Relaxed structures from a DFT study of these cases:
- tris(cyclopentadienyl)lanthanum adsorbed on a full inhibitor layer of butanethiol (bound by BuSH + OH* → C4H9S* + H2O; 3.3 per nm²) on amorphous HfO2 with 6.7 OH per nm²
- the reaction [C4H9S]* + LaCp3 → C5H5* + [C4H9S]La(C5H5)2* (LaCp3 = tris(cyclopentadienyl)lanthanum) at a full inhibitor layer of butanethiol (bound by BuSH + OH* → C4H9S* + H2O; 3.3 per nm²) on amorphous HfO2 with 6.7 OH per nm²
- the reaction O-H* + LaCp3 → O-La(C5H5)2* + CpH (LaCp3 = tris(cyclopentadienyl)lanthanum) at a full inhibitor layer of butanethiol (bound by BuSH + OH* → C4H9S* + H2O; 3.3 per nm²) on amorphous HfO2 with 6.7 OH per nm²
- tris(cyclopentadienyl)lanthanum adsorbed on a full inhibitor layer of butanethiol (bound by BuSH + OH* → C4H9S* + H2O; 3.3 per nm²), less one molecule per cell, on amorphous HfO2 with 6.7 OH per nm²
- the reaction O-H* + LaCp3 → O-La(C5H5)2* + CpH (LaCp3 = tris(cyclopentadienyl)lanthanum) at a full inhibitor layer of butanethiol (bound by BuSH + OH* → C4H9S* + H2O; 3.3 per nm²), less one molecule per cell, on amorphous HfO2 with 6.7 OH per nm²
- the reaction [C4H9S]* + LaCp3 → C5H5* + [C4H9S]La(C5H5)2 (LaCp3 = tris(cyclopentadienyl)lanthanum) at a full inhibitor layer of butanethiol (bound by BuSH + OH* → C4H9S* + H2O; 3.3 per nm²), less one molecule per cell, on amorphous HfO2 with 6.7 OH per nm²

They can include metastable forms and reference structures, such as a clean host or a free molecule. Learned potentials proposed many of the starting structures, and made any amorphous part.

A slab (C31H61Hf28LaO59S4), relaxed in r2SCAN+rVV10 with the first 49 atoms held:
184
Lattice="11.0452 0 0 -0.3012 10.8186 0 0 0 32.5" pbc="T T F"
H 3.936 6.808 6
O 4.147 7.473 6.655
H 0.503 1.544 7.021
H 2.618 3.776 7.005
O 1.034 0.885 7.479
O 1.971 3.436 7.627
H 6.892 8.544 7.691
O 1.544 9.102 7.869
O 9.528 8.735 8.066
Hf 3.057 7.979 8.209
H 4.377 10.627 8.22
O 2.018 6.307 8.3
O 4.565 9.685 8.312
O 6.901 8.257 8.61
Hf -0.088 9.996 8.559
O 10.165 4.413 8.75
Hf 2.333 1.742 8.914
O 4.261 1.958 8.916
Hf 1.026 4.792 8.981
H 6.879 6.044 8.958
O 9.872 0.572 9.287
O 6.962 5.309 9.578
O 7.571 2.533 9.751
Hf 8.725 8.243 9.782
O 1.72 0.124 9.932
Hf 5.617 9.168 10.042
O 1.548 3.061 10.13
Hf 8.717 4.309 10.109
O 3.958 7.954 10.117
Hf 5.618 2.347 10.356
O 9.403 6.454 10.389
O 10.53 9.066 10.431
O 5.564 0.263 10.567
Hf 8.797 1.012 10.78
O 7.66 9.826 10.836
O 0.983 5.385 10.872
O 5.046 4.194 10.951
O 6.887 7.56 10.973
O 9.74 2.813 11.216
Hf 6.206 5.764 11.69
O 1.466 8.172 11.661
Hf 0.733 10.249 11.7
Hf -0.152 6.857 11.828
Hf 0.517 3.438 11.92
O 7.726 4.499 11.956
O 4.279 2.079 12.061
O 6.846 1.814 12.203
Hf 3.387 7.977 12.179
O 5.192 9.052 12.168
O 9.979 0.19 12.256
O 1.012 1.502 12.365
O 4.197 6.158 12.386
O 10.282 5.042 12.61
O 2.808 10.193 12.583
Hf 5.134 0.312 12.683
Hf 7.382 8.701 12.741
Hf 4.039 3.958 12.809
O 9.403 8.127 12.807
O 2.045 4.106 13.165
O 6.847 6.852 13.404
O 6.676 10.439 13.521
Hf 7.404 3.17 13.584
O 5.793 4.365 13.604
O 0.439 9.912 13.728
O 0.383 6.859 13.917
Hf 10.781 1.075 13.996
O -0.036 3.157 14.23
O 8.851 1.781 14.29
O 2.999 8.092 14.253
O 4.429 0.165 14.639
O 3.807 2.785 14.559
Hf 10.274 5.137 14.596
O 8.276 4.737 14.818
Hf 10.132 8.603 14.759
Hf 2.24 10.104 14.756
H 4.881 6.855 14.858
O 7.88 8.683 14.932
O 6.484 1.887 15.003
Hf 7.891 0.213 15.148
O 1.56 1.222 15.095
Hf 1.916 3.342 15.096
O 3.26 5.236 15.264
Hf 7.489 6.612 15.294
Hf 1.874 6.856 15.408
O 9.583 10.521 15.352
O 9.514 6.823 15.631
O 5.398 6.656 15.655
O 0.814 5.026 15.845
O 0.909 8.613 15.857
Hf 4.709 1.728 15.987
H 6.494 3.611 16.843
O 3.093 3.121 16.948
O 5.533 3.544 16.868
H 8.581 3.606 16.944
Hf 4.361 5.283 16.898
H 10.227 1.769 17.219
O 3.015 6.93 17.152
S 3.076 10.575 17.206
S 6.729 0.456 17.366
H -0.005 3.327 17.488
H 1.012 0.046 17.575
H 2.82 2.817 17.825
S 6.774 6.166 17.794
C 10.271 2.647 17.87
H 5.851 8.987 17.895
C 8.924 3.354 17.956
H 2.884 7.426 17.971
C 1.897 0.164 18.203
H 8.187 2.659 18.372
H 9.596 5.378 18.366
H 8.212 8.926 18.424
H 1.977 1.207 18.519
C 6.258 9.827 18.462
C 8.958 4.609 18.819
H 10.596 2.299 18.855
H 1.67 4.143 18.927
C 7.576 5.174 19.117
H 1.352 9.071 19.148
C 7.574 9.467 19.135
H 4.389 4.145 19.199
H 5.505 10.124 19.195
C 2.291 4.947 19.293
C 3.728 5.016 19.26
H 6.881 4.363 19.358
C 1.547 10.109 19.441
H 8.116 10.376 19.415
H 9.411 4.356 19.787
C 1.814 6.116 19.879
C 4.094 6.241 19.899
H 2.534 10.132 19.912
H 7.616 5.837 19.982
H 0.773 6.378 20.006
H 10.548 10.465 20.046
H 5.101 6.578 20.071
H 6.699 7.771 20.092
H 6.946 0.832 20.338
C 2.927 6.913 20.267
H 9.229 7.56 20.275
C 7.336 8.613 20.374
C 0.513 10.576 20.458
H 0.969 0.826 20.642
S 3.975 2.214 20.608
H 6.827 2.489 20.836
H 2.879 7.878 20.752
H 9.203 1.676 20.973
H 0.19 3.096 20.984
C 8.626 8.111 21.005
H 4.337 10.774 21.039
H 6.767 9.198 21.106
C 7.05 1.485 21.209
H 9.228 8.946 21.362
H 0.504 8.742 21.628
C 4.611 0.857 21.66
C 8.472 1.419 21.744
C 0.64 9.817 21.772
H 8.433 7.453 21.855
C 0.489 3.425 21.969
H 10.81 5.532 22.045
H 8.713 0.415 22.105
La 3.094 4.534 22.087
H 5.9 6.666 22.149
C 5.999 1.103 22.243
H 1.634 9.969 22.203
H 3.897 0.668 22.466
C 0.282 4.709 22.518
H -0.093 10.152 22.508
H 8.627 2.111 22.576
H 6.515 4.096 22.596
H 6.313 0.183 22.757
H 1.474 1.615 22.81
C 1.167 2.643 22.931
C 5.436 6.018 22.878
H 5.946 1.879 23.012
C 5.764 4.671 23.119
C 0.845 4.727 23.813
C 4.418 6.395 23.785
H 3.967 7.375 23.866
C 1.387 3.447 24.068
C 4.954 4.212 24.187
H 0.838 5.564 24.496
H 4.978 3.226 24.63
C 4.137 5.282 24.605
H 1.88 3.136 24.978
H 3.418 5.255 25.41

A slab (C17H42Hf28O59S3), relaxed in r2SCAN+rVV10 with the first 49 atoms held:
149
Lattice="11.0452 0 0 -0.3012 10.8186 0 0 0 32.5" pbc="T T F"
H 3.936 6.808 6
O 4.147 7.473 6.655
H 0.503 1.544 7.021
H 2.618 3.776 7.005
O 1.034 0.885 7.479
O 1.971 3.436 7.627
H 6.892 8.544 7.691
O 1.544 9.102 7.869
O 9.528 8.735 8.066
Hf 3.057 7.979 8.209
H 4.377 10.627 8.22
O 2.018 6.307 8.3
O 4.565 9.685 8.312
O 6.901 8.257 8.61
Hf -0.088 9.996 8.559
O 10.165 4.413 8.75
Hf 2.333 1.742 8.914
O 4.261 1.958 8.916
Hf 1.026 4.792 8.981
H 6.879 6.044 8.958
O 9.872 0.572 9.287
O 6.962 5.309 9.578
O 7.571 2.533 9.751
Hf 8.725 8.243 9.782
O 1.72 0.124 9.932
Hf 5.617 9.168 10.042
O 1.548 3.061 10.13
Hf 8.717 4.309 10.109
O 3.958 7.954 10.117
Hf 5.618 2.347 10.356
O 9.403 6.454 10.389
O 10.53 9.066 10.431
O 5.564 0.263 10.567
Hf 8.797 1.012 10.78
O 7.66 9.826 10.836
O 0.983 5.385 10.872
O 5.046 4.194 10.951
O 6.887 7.56 10.973
O 9.74 2.813 11.216
Hf 6.206 5.764 11.69
O 1.466 8.172 11.661
Hf 0.733 10.249 11.7
Hf -0.152 6.857 11.828
Hf 0.517 3.438 11.92
O 7.726 4.499 11.956
O 4.279 2.079 12.061
O 6.846 1.814 12.203
Hf 3.387 7.977 12.179
O 5.192 9.052 12.168
O 9.979 0.191 12.257
O 1.014 1.501 12.365
O 4.195 6.157 12.388
O 10.28 5.045 12.605
O 2.807 10.19 12.588
Hf 5.137 0.312 12.682
Hf 7.379 8.697 12.744
Hf 4.04 3.959 12.801
O 9.402 8.122 12.811
O 2.047 4.116 13.153
O 6.827 6.857 13.407
O 6.679 10.441 13.523
Hf 7.408 3.172 13.584
O 5.793 4.358 13.599
O 0.438 9.911 13.728
O 0.387 6.858 13.926
Hf 10.779 1.075 13.997
O -0.042 3.16 14.208
O 8.848 1.775 14.3
O 2.986 8.088 14.259
O 3.806 2.783 14.547
O 4.431 0.149 14.642
Hf 10.27 5.144 14.591
O 8.276 4.738 14.819
H 4.909 6.646 14.841
Hf 10.135 8.6 14.761
Hf 2.236 10.089 14.754
O 7.876 8.688 14.932
O 6.48 1.879 14.997
O 1.554 1.225 15.094
Hf 1.908 3.351 15.071
Hf 7.886 0.207 15.155
O 3.241 5.221 15.278
Hf 7.488 6.618 15.301
Hf 1.882 6.848 15.434
O 9.581 10.519 15.356
O 9.516 6.826 15.635
O 5.402 6.548 15.67
O 0.799 5.012 15.847
O 0.912 8.621 15.864
Hf 4.706 1.726 15.963
O 3.078 3.123 16.919
O 5.524 3.509 16.903
H 6.483 3.603 16.902
H 8.431 3.574 17.001
Hf 4.315 5.221 16.954
O 2.998 6.884 17.197
S 3.062 10.605 17.219
H 10.882 3.076 17.283
S 6.726 0.471 17.396
H 9.895 1.607 17.396
H 1 0.105 17.564
H 2.688 2.911 17.772
S 6.83 6.226 17.78
C 10.112 2.566 17.873
H 9.776 5.406 17.923
H 5.977 8.967 17.918
C 8.87 3.439 17.997
H 2.797 7.197 18.098
C 1.878 0.191 18.207
H 1.946 1.23 18.544
C 6.146 9.868 18.508
H 8.123 2.917 18.605
C 9.177 4.799 18.612
H 10.541 2.354 18.856
H 1.558 4.079 18.894
H 8.159 9.272 18.986
H 5.212 10.1 19.022
C 7.959 5.584 19.074
H 1.362 9.059 19.066
H 4.269 3.875 19.283
C 2.238 4.828 19.28
C 3.679 4.791 19.279
C 1.49 10.09 19.413
H 9.803 4.646 19.501
C 7.28 9.68 19.501
H 8.279 6.46 19.64
H 7.341 4.973 19.738
C 1.835 6.033 19.834
C 4.112 5.99 19.935
H 0.812 6.376 19.918
H 2.446 10.118 19.948
H 10.443 10.338 19.882
H 7.58 10.651 19.911
H 5.136 6.24 20.166
C 2.994 6.756 20.234
H 6.544 7.797 20.204
C 0.368 10.458 20.377
H 0.752 0.7 20.642
C 6.862 8.75 20.634
H 3.001 7.732 20.701
H 5.977 9.166 21.13
H 8.871 8.139 21.184
H 0.344 8.548 21.41
C 0.425 9.612 21.643
C 7.967 8.531 21.655
H 8.239 9.471 22.141
H 1.375 9.759 22.161
H 10.669 9.864 22.338
H 7.663 7.828 22.433

A molecule (C14H19LaS), relaxed in r2SCAN+rVV10:
35
C14H19LaS
C 1.435 -2.136 2.075
C 1.597 -3.178 0.973
C 1.622 -2.594 -0.44
C 0.301 -1.959 -0.862
S 0.334 -1.244 -2.532
H 2.207 -1.366 2.001
H 0.464 -1.637 2.029
H 1.514 -2.591 3.063
H 0.795 -3.92 1.045
H 2.531 -3.724 1.134
H 2.417 -1.847 -0.526
H 1.858 -3.377 -1.163
H 0.038 -1.203 -0.078
H -0.509 -2.691 -0.797
La -0.483 0.938 -1.11
C 2.033 1.363 0.055
C 1.99 2.285 -1.008
C 1.032 3.278 -0.686
C 0.492 2.971 0.581
C 1.098 1.779 1.035
H 2.667 0.491 0.11
H 2.589 2.241 -1.906
H 0.786 4.143 -1.288
H -0.257 3.544 1.108
H 0.912 1.292 1.983
C -3.231 1.277 -1.587
C -3.11 -0.064 -1.163
C -2.747 -0.053 0.202
C -2.655 1.294 0.624
C -2.953 2.117 -0.482
H -3.516 1.604 -2.578
H -3.254 -0.94 -1.777
H -2.598 -0.924 0.825
H -2.414 1.633 1.621
H -2.986 3.198 -0.479

A slab (C27H53Hf28LaO60S3), relaxed in r2SCAN+rVV10 with the first 49 atoms held:
172
Lattice="11.0452 0 0 -0.3012 10.8186 0 0 0 32.5" pbc="T T F"
H 3.936 6.808 6
O 4.147 7.473 6.655
H 0.503 1.544 7.021
H 2.618 3.776 7.005
O 1.034 0.885 7.479
O 1.971 3.436 7.627
H 6.892 8.544 7.691
O 1.544 9.102 7.869
O 9.528 8.735 8.066
Hf 3.057 7.979 8.209
H 4.377 10.627 8.22
O 2.018 6.307 8.3
O 4.565 9.685 8.312
O 6.901 8.257 8.61
Hf -0.088 9.996 8.559
O 10.165 4.413 8.75
Hf 2.333 1.742 8.914
O 4.261 1.958 8.916
Hf 1.026 4.792 8.981
H 6.879 6.044 8.958
O 9.872 0.572 9.287
O 6.962 5.309 9.578
O 7.571 2.533 9.751
Hf 8.725 8.243 9.782
O 1.72 0.124 9.932
Hf 5.617 9.168 10.042
O 1.548 3.061 10.13
Hf 8.717 4.309 10.109
O 3.958 7.954 10.117
Hf 5.618 2.347 10.356
O 9.403 6.454 10.389
O 10.53 9.066 10.431
O 5.564 0.263 10.567
Hf 8.797 1.012 10.78
O 7.66 9.826 10.836
O 0.983 5.385 10.872
O 5.046 4.194 10.951
O 6.887 7.56 10.973
O 9.74 2.813 11.216
Hf 6.206 5.764 11.69
O 1.466 8.172 11.661
Hf 0.733 10.249 11.7
Hf -0.152 6.857 11.828
Hf 0.517 3.438 11.92
O 7.726 4.499 11.956
O 4.279 2.079 12.061
O 6.846 1.814 12.203
Hf 3.387 7.977 12.179
O 5.192 9.052 12.168
O 9.966 0.19 12.263
O 1.004 1.5 12.358
O 4.18 6.151 12.361
O 10.278 5.031 12.61
O 2.803 10.184 12.584
Hf 5.137 0.316 12.676
Hf 7.379 8.717 12.736
Hf 4.025 3.961 12.804
O 9.397 8.119 12.795
O 2.041 4.131 13.187
O 6.827 6.868 13.393
O 6.662 10.45 13.545
Hf 7.382 3.183 13.599
O 5.776 4.391 13.617
O 0.426 9.898 13.712
O 0.399 6.843 13.902
Hf 10.778 1.072 13.996
O 8.838 1.796 14.286
O -0.026 3.143 14.254
O 3.042 8.069 14.264
O 3.79 2.773 14.54
O 4.424 0.164 14.63
Hf 10.28 5.123 14.593
Hf 10.133 8.609 14.741
Hf 2.233 10.089 14.734
O 8.278 4.735 14.825
O 7.895 8.701 14.915
O 1.581 1.17 15.056
O 6.462 1.934 15.056
Hf 1.928 3.317 15.14
H 4.878 7.506 15.141
Hf 7.879 0.256 15.163
Hf 7.504 6.657 15.263
O 9.574 10.532 15.35
O 3.299 5.217 15.416
Hf 1.884 6.83 15.407
O 9.518 6.828 15.594
O 5.463 7.076 15.791
O 0.906 8.586 15.823
O 0.825 5.032 15.851
Hf 4.626 1.698 15.993
H 6.291 3.566 16.74
O 5.332 3.593 16.838
Hf 4.529 5.537 16.905
H 9.581 2.607 16.963
O 2.872 2.708 16.95
H 7.988 3.879 17.237
O 3.014 7.097 17.172
S 3.083 10.384 17.2
S 6.738 0.458 17.419
H 0.695 10.418 17.352
H 0.162 3.061 17.486
H 3.13 8.025 17.456
H 3.017 3.245 17.744
S 7.033 6.014 17.744
H 5.601 9.039 17.669
C 10.297 2.532 17.788
H 10.541 1.477 17.905
C 1.487 10.719 18.039
H 7.324 9.154 18.065
H 1.742 0.977 18.17
C 7.845 4.431 18.171
C 6.345 9.618 18.216
H 9.874 5.161 18.297
O 3.732 5.005 18.713
H 7.137 3.879 18.793
C 9.18 4.546 18.883
H 2.987 5.603 18.894
C 9.751 3.137 19.077
H 4.243 1.922 19.182
H 1.496 8.91 19.197
H 10.252 9.823 19.278
H 1.339 6.459 19.42
C 1.348 9.983 19.356
H 8.969 2.485 19.483
H 1.648 2.634 19.495
C 6.019 9.676 19.698
H 10.545 3.161 19.828
H 9.038 5.044 19.846
H 5.009 10.077 19.841
C -0.032 10.211 19.968
H 0.091 0.471 20.053
C 3.701 2.002 20.116
H 6.001 8.636 20.053
H 2.121 10.319 20.054
H 8.038 10.224 20.202
H 7.191 0.721 20.322
C 2.342 2.368 20.281
H 6.728 6.094 20.364
C 1.622 6.366 20.463
C 7.021 10.471 20.527
H 3.184 7.947 20.712
H 7.03 3.492 21.034
C 2.569 7.172 21.148
H 0.23 4.797 21.197
La 3.752 4.568 21.307
C 6.409 5.627 21.285
H -0.028 8.482 21.285
C -0.182 9.562 21.337
C 4.239 1.741 21.389
C 1.009 5.516 21.403
H 5.258 1.456 21.597
C 6.564 4.263 21.635
C 2.045 2.323 21.657
H 9.872 9.744 21.758
H 0.557 9.965 22.033
C 6.886 10.197 22.019
H 1.086 2.533 22.109
H 7.166 9.167 22.249
C 3.222 1.954 22.347
C 5.78 6.283 22.361
H 5.519 7.331 22.398
H 5.856 10.341 22.357
C 2.52 6.825 22.511
H 7.829 0.036 22.608
C 1.571 5.789 22.669
C 6.032 4.084 22.929
H 3.107 7.271 23.299
H 3.318 1.823 23.415
C 5.537 5.329 23.374
H 6.011 3.158 23.485
H 1.292 5.319 23.602
H 5.078 5.523 24.334

A slab (C27H53Hf28LaO60S3), relaxed in r2SCAN+rVV10 with the first 49 atoms held:
172
Lattice="11.0452 0 0 -0.3012 10.8186 0 0 0 32.5" pbc="T T F"
H 3.936 6.808 6
O 4.147 7.473 6.655
H 0.503 1.544 7.021
H 2.618 3.776 7.005
O 1.034 0.885 7.479
O 1.971 3.436 7.627
H 6.892 8.544 7.691
O 1.544 9.102 7.869
O 9.528 8.735 8.066
Hf 3.057 7.979 8.209
H 4.377 10.627 8.22
O 2.018 6.307 8.3
O 4.565 9.685 8.312
O 6.901 8.257 8.61
Hf -0.088 9.996 8.559
O 10.165 4.413 8.75
Hf 2.333 1.742 8.914
O 4.261 1.958 8.916
Hf 1.026 4.792 8.981
H 6.879 6.044 8.958
O 9.872 0.572 9.287
O 6.962 5.309 9.578
O 7.571 2.533 9.751
Hf 8.725 8.243 9.782
O 1.72 0.124 9.932
Hf 5.617 9.168 10.042
O 1.548 3.061 10.13
Hf 8.717 4.309 10.109
O 3.958 7.954 10.117
Hf 5.618 2.347 10.356
O 9.403 6.454 10.389
O 10.53 9.066 10.431
O 5.564 0.263 10.567
Hf 8.797 1.012 10.78
O 7.66 9.826 10.836
O 0.983 5.385 10.872
O 5.046 4.194 10.951
O 6.887 7.56 10.973
O 9.74 2.813 11.216
Hf 6.206 5.764 11.69
O 1.466 8.172 11.661
Hf 0.733 10.249 11.7
Hf -0.152 6.857 11.828
Hf 0.517 3.438 11.92
O 7.726 4.499 11.956
O 4.279 2.079 12.061
O 6.846 1.814 12.203
Hf 3.387 7.977 12.179
O 5.192 9.052 12.168
O 9.966 0.189 12.26
O 1.006 1.499 12.358
O 4.177 6.15 12.361
O 10.276 5.032 12.601
O 2.802 10.181 12.589
Hf 5.135 0.316 12.68
Hf 7.377 8.716 12.736
Hf 4.029 3.963 12.801
O 9.393 8.115 12.799
O 2.045 4.137 13.184
O 6.807 6.875 13.396
O 6.663 10.451 13.543
Hf 7.383 3.18 13.599
O 5.78 4.39 13.61
O 0.421 9.895 13.71
O 0.397 6.842 13.906
Hf 10.77 1.07 13.993
O -0.03 3.144 14.237
O 8.834 1.785 14.298
O 3.037 8.061 14.27
O 3.8 2.795 14.547
O 4.415 0.165 14.638
Hf 10.271 5.128 14.583
Hf 10.135 8.607 14.746
Hf 2.222 10.079 14.737
O 8.272 4.738 14.821
O 7.885 8.705 14.919
O 6.463 1.92 15.038
O 1.557 1.167 15.06
Hf 1.923 3.321 15.127
Hf 7.877 0.236 15.169
H 4.847 7.443 15.169
Hf 7.495 6.657 15.266
Hf 1.888 6.813 15.419
O 9.573 10.529 15.354
O 3.279 5.211 15.473
O 9.511 6.829 15.591
O 0.8 5.018 15.848
O 5.444 7.029 15.821
O 0.906 8.593 15.825
Hf 4.645 1.705 15.989
H 6.34 3.587 16.812
O 2.918 2.757 16.915
O 5.378 3.602 16.859
Hf 4.534 5.515 16.977
O 2.978 7.078 17.196
S 3.083 10.396 17.196
H 8.195 3.978 17.294
H 1.054 0.128 17.434
S 6.713 0.522 17.426
H 10.857 3.039 17.394
H 3.092 7.993 17.508
H 2.496 2.33 17.669
S 7.063 6.058 17.737
H 10.02 5.475 17.926
H 5.781 9.066 17.916
H 9.452 2.187 18.052
C 1.55 10.714 18.144
C 8.075 4.602 18.184
C 10.395 2.673 18.32
H 0.909 8.683 18.463
C 6.097 9.912 18.529
H -0.002 1.904 18.741
C 9.436 5.009 18.727
H 2.048 0.772 18.765
H 8.035 9.03 18.812
H 4.529 2.446 18.928
H 7.508 4.037 18.928
O 4.068 5.337 18.952
C 1.149 9.571 19.059
H 5.237 10.226 19.122
H 3.349 5.95 19.16
H 10.168 10.265 19.236
H 1.995 3.319 19.293
C 10.193 3.816 19.307
C 7.274 9.537 19.413
H 9.305 5.767 19.504
H 0.117 4.175 19.663
H 1.985 9.314 19.718
C 3.912 2.278 19.799
H 7.74 10.442 19.82
C -0.055 9.983 19.904
C 2.579 2.734 19.989
H 1.577 6.541 20.008
H 9.659 3.448 20.19
H 6.18 7.837 20.169
H 10.21 8.001 20.325
H 0.511 0.066 20.469
H 7.274 5.653 20.549
C 6.816 8.638 20.565
H 7.154 2.966 20.861
C 10.533 8.896 20.865
C 4.33 1.662 20.989
C 2.012 6.431 20.995
H 3.669 7.932 20.998
H 7.687 8.14 20.998
H 5.307 1.243 21.17
C 2.189 2.396 21.3
H 5.157 9.864 21.278
La 4.136 4.511 21.425
C 6.926 5.118 21.42
C 3.093 7.183 21.524
H 0.295 8.597 21.535
H 9.695 9.238 21.476
C 6.86 3.715 21.585
C 6.075 9.408 21.652
H 1.23 2.6 21.753
C 3.279 1.752 21.927
H 0.681 4.922 21.935
C 1.524 5.592 22.014
H 6.703 10.206 22.057
H 5.788 8.76 22.481
C 6.451 5.718 22.604
H 6.39 6.778 22.793
H 3.291 1.363 22.936
C 6.341 3.453 22.871
C 3.262 6.805 22.87
C 2.306 5.809 23.171
H 6.173 2.477 23.302
C 6.082 4.691 23.499
H 3.998 7.201 23.555
H 2.164 5.332 24.131
H 5.693 4.827 24.498

A slab (C27H53Hf28LaO60S3), relaxed in r2SCAN+rVV10 with the first 49 atoms held:
172
Lattice="11.0452 0 0 -0.3012 10.8186 0 0 0 32.5" pbc="T T F"
H 3.936 6.808 6
O 4.147 7.473 6.655
H 0.503 1.544 7.021
H 2.618 3.776 7.005
O 1.034 0.885 7.479
O 1.971 3.436 7.627
H 6.892 8.544 7.691
O 1.544 9.102 7.869
O 9.528 8.735 8.066
Hf 3.057 7.979 8.209
H 4.377 10.627 8.22
O 2.018 6.307 8.3
O 4.565 9.685 8.312
O 6.901 8.257 8.61
Hf -0.088 9.996 8.559
O 10.165 4.413 8.75
Hf 2.333 1.742 8.914
O 4.261 1.958 8.916
Hf 1.026 4.792 8.981
H 6.879 6.044 8.958
O 9.872 0.572 9.287
O 6.962 5.309 9.578
O 7.571 2.533 9.751
Hf 8.725 8.243 9.782
O 1.72 0.124 9.932
Hf 5.617 9.168 10.042
O 1.548 3.061 10.13
Hf 8.717 4.309 10.109
O 3.958 7.954 10.117
Hf 5.618 2.347 10.356
O 9.403 6.454 10.389
O 10.53 9.066 10.431
O 5.564 0.263 10.567
Hf 8.797 1.012 10.78
O 7.66 9.826 10.836
O 0.983 5.385 10.872
O 5.046 4.194 10.951
O 6.887 7.56 10.973
O 9.74 2.813 11.216
Hf 6.206 5.764 11.69
O 1.466 8.172 11.661
Hf 0.733 10.249 11.7
Hf -0.152 6.857 11.828
Hf 0.517 3.438 11.92
O 7.726 4.499 11.956
O 4.279 2.079 12.061
O 6.846 1.814 12.203
Hf 3.387 7.977 12.179
O 5.192 9.052 12.168
O 9.968 0.19 12.26
O 1.008 1.501 12.36
O 4.175 6.148 12.359
O 10.277 5.029 12.603
O 2.803 10.183 12.593
Hf 5.131 0.314 12.681
Hf 7.375 8.716 12.737
Hf 4.028 3.96 12.803
O 9.393 8.116 12.796
O 2.045 4.134 13.191
O 6.81 6.872 13.394
O 6.658 10.45 13.542
Hf 7.382 3.183 13.597
O 5.777 4.391 13.612
O 0.424 9.899 13.708
O 0.398 6.839 13.9
Hf 10.775 1.073 13.993
O 8.84 1.797 14.288
O -0.024 3.143 14.25
O 3.047 8.059 14.265
O 4.417 0.162 14.645
O 3.801 2.79 14.556
Hf 10.274 5.127 14.586
Hf 10.132 8.608 14.738
Hf 2.222 10.079 14.742
O 8.275 4.739 14.819
O 7.889 8.701 14.914
O 6.462 1.931 15.043
O 1.56 1.163 15.067
Hf 1.925 3.321 15.14
Hf 7.881 0.252 15.158
H 4.851 7.433 15.161
Hf 7.498 6.654 15.264
O 9.574 10.53 15.348
Hf 1.894 6.81 15.406
O 3.28 5.2 15.479
O 9.516 6.83 15.59
O 5.447 7.017 15.812
O 0.914 8.593 15.805
O 0.804 5.02 15.852
Hf 4.646 1.703 15.995
H 6.333 3.582 16.833
O 2.915 2.744 16.935
O 5.371 3.586 16.894
Hf 4.533 5.511 16.98
O 2.99 7.101 17.164
S 3.092 10.405 17.222
H 8.176 3.951 17.328
S 6.75 0.47 17.411
H 1.09 0.234 17.484
H 10.911 2.993 17.501
H 3.106 8.018 17.474
H 2.486 2.299 17.674
S 7.062 6.048 17.733
H 5.626 9.052 17.71
H 10.015 5.426 17.985
H 9.443 2.166 18.05
H 0.943 8.641 18.1
H 7.351 9.183 18.097
C 8.049 4.585 18.211
C 6.371 9.646 18.241
C 1.548 10.684 18.18
C 10.375 2.63 18.388
H 10.976 1.844 18.848
C 9.407 4.972 18.777
H 2.071 0.638 18.921
O 4 5.394 18.937
C 1.081 9.407 18.864
H 7.461 4.036 18.952
H 10.093 10.103 18.997
H 4.496 2.393 19.119
H 3.27 6.016 19.076
H 1.953 3.293 19.312
C 10.131 3.767 19.374
H 9.271 5.733 19.551
H 1.859 9.063 19.551
C -0.224 9.593 19.642
C 6.049 9.74 19.722
H 0.04 4.113 19.779
H 1.43 6.671 19.868
H 10.404 8.603 19.856
H 5.039 10.144 19.858
C 3.863 2.35 19.996
C 2.523 2.81 20.093
H 6.037 8.709 20.104
H 9.554 3.392 20.228
H 8.068 10.305 20.201
H 7.222 0.806 20.281
H 7.05 5.958 20.411
C 7.053 10.563 20.522
H 0.697 0.521 20.789
H 3.492 8.136 20.839
C 1.839 6.624 20.872
C -0.038 10.351 20.949
H 7.084 3.32 21.026
C 4.251 1.885 21.264
C 6.739 5.507 21.343
C 2.096 2.626 21.424
La 3.989 4.757 21.444
C 2.905 7.41 21.386
H 5.221 1.489 21.521
H 10.059 10.483 21.476
H 0.638 9.801 21.609
C 6.751 4.128 21.662
H 1.121 2.867 21.82
H 0.499 5.155 21.862
C 1.336 5.834 21.923
C 6.925 10.341 22.024
C 3.171 2.074 22.155
H 7.231 9.327 22.291
H 5.892 10.472 22.359
C 6.232 6.208 22.455
H 6.095 7.277 22.52
H 7.853 0.216 22.587
C 3.045 7.105 22.753
C 6.251 3.983 22.975
C 2.091 6.116 23.083
H 3.154 1.804 23.201
H 3.761 7.545 23.431
H 6.144 3.052 23.514
C 5.925 5.267 23.463
H 1.929 5.69 24.064
H 5.53 5.492 24.445
